First-principles data

HSE06 gives CaMgNbN3 [C2] an electron effective mass m* of 0.58 m_0.